Simulation summary

## SnGaIr₂Ba(100) slab in P4/nmm, No. 129, 6.6 Å thick layer
r2SCAN+SOC results
DOS within ~0.2 eV of E_F: 0.558 states/eV per atom

## In₄IrSc₅(110) slab in P4/mmm, No. 123, 6.7 Å thick layer
r2SCAN results
remark: doubtful
DOS within ~0.2 eV of E_F: 0.875 states/eV per atom

## NbZrSe₄ in P2/m, No. 10, 2D sheet, layer count 1
v2-sregTM results
DOS within ~0.2 eV of E_F: 0.454 states/eV per atom

## Mo₄Ti in R3̄m, No. 166
r2SCAN+rVV10 results
DOS within ~0.2 eV of E_F: 0.495 states/eV per atom